Calculated properties

DFT (r2SCAN) run on Cu2Sn (P4/nmm) finished: mean Bader charge (Cu) = -0.15 e, mean Bader charge (Sn) = 0.29 e
r2SCAN+rVV10 run on CsCoAmSe₃ (Cmcm) finished: mean Bader charge (Cs) = 0.80 e, mean Bader charge (Co) = 0.70 e, mean Bader charge (Am) = 1.61 e, mean Bader charge (Se) = -1.04 e
r2SCAN+rVV10 run on Cs₂AuTaS₄ (Fddd) finished: mean Bader charge (Cs) = 0.83 e, mean Bader charge (Au) = 0.04 e, mean Bader charge (Ta) = 2.00 e, mean Bader charge (S) = -0.92 e
DFT (r2SCAN) run on NiGaSn (F-43m) finished: mean Bader charge (Ni) = -0.62 e, mean Bader charge (Ga) = 0.26 e, mean Bader charge (Sn) = 0.36 e
DFT (r2SCAN) run on Sc₃Ir₃Ge₂Si (P-62m) finished: mean Bader charge (Sc) = 1.62 e, mean Bader charge (Ir) = -1.32 e, mean Bader charge (Ge) = -0.84 e, mean Bader charge (Si) = 0.75 e
r2SCAN+rVV10 run on C10H9N3 (P-1) finished: mean Bader charge (C) = 0.32 e, mean Bader charge (H) = 0.08 e, mean Bader charge (N) = -1.29 e
DFT (r2SCAN) run on RbEr2Cu3S5 (Cmcm) finished: mean Bader charge (Rb) = 0.82 e, mean Bader charge (Er) = 1.92 e, mean Bader charge (Cu) = 0.46 e, mean Bader charge (S) = -1.21 e
DFT (r2SCAN) run on HfPt2Cu (I4/mmm) finished: mean Bader charge (Hf) = 1.91 e, mean Bader charge (Pt) = -0.98 e, mean Bader charge (Cu) = 0.05 e
DFT (r2SCAN) run on CaFeRhC₂ (I-4m2) finished: mean Bader charge (Ca) = 1.44 e, mean Bader charge (Fe) = 0.62 e, mean Bader charge (Rh) = 0.10 e, mean Bader charge (C) = -1.08 e
DFT (r2SCAN) run on RbLu(SeO₃)₂ (P6₃mc) finished: mean Bader charge (Rb) = 0.89 e, mean Bader charge (Lu) = 2.28 e, mean Bader charge (Se) = 2.09 e, mean Bader charge (O) = -1.22 e
DFT (r2SCAN) run on Eu₅V₃O₇S₆ (Pmmn) finished: mean Bader charge (Eu) = 1.91 e, mean Bader charge (V) = 1.90 e, mean Bader charge (O) = -1.23 e, mean Bader charge (S) = -1.11 e
r2SCAN+rVV10 run on Ba₃PbTe₄ (Pmmm) finished: mean Bader charge (Ba) = 1.40 e, mean Bader charge (Pb) = 0.83 e, mean Bader charge (Te) = -1.26 e